Simulation summary

[r2SCAN+rVV10] monoclinic Y2HfGeO7 (Cm): calculated band gap = 2.86 eV
[HSE06+SOC] AlAs (F-43m), on the lattice of AlP: calculated band gap = 1.82 eV [experimental value: unstrained AlAs (zinc blende, F-43m): band gap = 2.15 eV (300 K, indirect)]
[SCAN] hexagonal WSTe (P-6m2), +1.2% uniaxial strain along [11-20]: calculated band gap = 0.00 eV
[MS2] tetragonal TiHfCN (I-4m2): calculated band gap = 0.00 eV